Simulation summary

Formula	Symmetry	Theory	Result
Rb2PtI2Br4	I4/mmm	r2SCAN+rVV10	mean electron mass 0.42 electron masses
Pt2Ca	P63/mmc	r²SCAN	states at the Fermi level per eV per atom of its element (Ca 3d) 0.12; states at the Fermi level per eV per atom of its element (Pt 5d) 0.49
C5H12ClNO	P21/c	r2SCAN+rVV10	quadrupole coupling size (N) 0.915 MHz; highest NQR line (N) 0.761 MHz; field gradient Vzz (Cl) -2.64 ×10²¹ V/m²; field gradient's asymmetry (Cl) 0.70; quadrupole coupling size (Cl) 5.21 MHz; highest NQR line (Cl) 2.81 MHz
PdTaF6	C2/m	r2SCAN+rVV10	elastic constant (C44) 20.8 GPa; elastic constant (C55) 18.5 GPa; elastic constant (C66) 19.2 GPa; elastic constant (C15) -1.6 GPa; elastic constant (C25) -23.2 GPa; elastic constant (C35) -6.9 GPa
U3PaRb3Te8	R-3m	r2SCAN+rVV10	electron density of states mass 2.7 m_e; effective density of conduction states at 300 K 1.1e+20 per cm³; distance to the next conduction band of its spin 0.05 eV; distance to the conduction bottom of the other spin 0.03 eV; hole mass 1.1 m_e; hole density of states mass 1.4 m_e
ZnPdRuSc	Pmmm	r²SCAN	shear modulus 68.5 GPa; Young's modulus 179 GPa; Poisson ratio 0.31; density 8.79 g/cm³; hydrostatic bulk modulus 158 GPa; universal anisotropy index 0.21
BiTeAt	P3m1	r2SCAN + spin-orbit coupling	valence spin splitting 190 meV; conduction spin splitting 440 meV; conduction spin splitting coefficient α 3.9 eV Å
Ir3Sr3Si2	Pnma	r²SCAN	field gradient Vzz (Si) 2.26 ×10²¹ V/m²; field gradient's asymmetry (Si) 0.81
Sc2AgKBr8	P2/m	r2SCAN+rVV10	hole mass (at 6° from [101]) 0.64 m_e; hole mass (along b) 3.4 m_e; hole mass (at 2° from [10−1]) 16 m_e
ScAlGe	Cmcm	r²SCAN	mean Bader basin volume (Sc) 11.8 Å³; mean Bader basin volume (Al) 13.6 Å³; mean Bader basin volume (Ge) 28.3 Å³
Rh3DyB2	P6/mmm	r²SCAN	plasma frequency 4.79 eV; rms Fermi velocity 5.65 ×10⁵ m/s; resistivity times mean free path 12.9 ×10⁻¹⁶ Ω m²; lowest plasma frequency 2.96 eV; highest plasma frequency 7.17 eV; resistivity times mean free path along best axis 6.16 ×10⁻¹⁶ Ω m²
Zn4AuHf5	P4/mmm	r²SCAN	bulk modulus 131 GPa
Zn4AuCa	Cmcm	r²SCAN	width of hyperbolic range 0.00 eV; mean interband ε2 from 800 to 2500 nm 55
NaAtO3	Pnma	r2SCAN + spin-orbit coupling	r2SCAN gap with the coupling 3.25 eV
EuNi2Cu3	P6/mmm	r²SCAN	net moment 1.11 μB per atom
CuYOS	P4/nmm	r²SCAN	nearest neighbours (Y–O) 2.22 Å; nearest neighbours (Cu–S) 2.39 Å